Simulation summary

r2SCAN and r2SCAN+rVV10 run on NbBr₄ [C2/m, monoclinic] finished: highest polar longitudinal frequency = 323 cm-1
r²SCAN run on CdGa₄As₄S [R3m, rhombohedral] finished: highest polar longitudinal frequency = 369 cm-1
r²SCAN run on ordered ZnTe₀.₅S₀.₅ [P4̄m2, tetragonal] finished: highest polar longitudinal frequency = 295 cm-1
r2SCAN and r2SCAN+rVV10 run on orthorhombic Ga2Se3 [Imm2] finished: highest polar longitudinal frequency = 306 cm-1